Computed values

Within HSE, a B dopant on a Si site (BSi) in hafnon (HfSiO4) (charge +1, spin 1, about C2v symmetry, nucleus: Hf with 8 O at 2.11 to 2.28 Å, 3.99 Å from the atom with the most spin) (remark: a lower, rearranged state exists; the isotropic part lacks core polarization) is found to have a ¹⁷⁷Hf HFC principal value A_ii (lowest in magnitude) of -3.94 MHz, a principal component of A(¹⁷⁷Hf) with the second-largest magnitude of -5.40 MHz and a largest-magnitude principal value of the ¹⁷⁷Hf hyperfine tensor of -5.48 MHz. A P dopant on an O site (PO) in monoclinic HfO2 (charge 0, spin 1/2, on the O site with 3 Hf at a mean 2.08 Å, about C1 symmetry, nucleus: Hf with 6 O at 2.03 to 2.24 Å and 1 P at 2.75 Å, 2.75 Å from the atom with the most spin) was studied in HSE (remark: this charge is never the stable one; the isotropic part lacks core polarization), where its ¹⁷⁷Hf HFC principal value A_ii (lowest in magnitude) equals 20.2 MHz, its principal component of A(¹⁷⁷Hf) with the second-largest magnitude equals 20.5 MHz and its largest-magnitude principal value of the ¹⁷⁷Hf hyperfine tensor equals 29.3 MHz.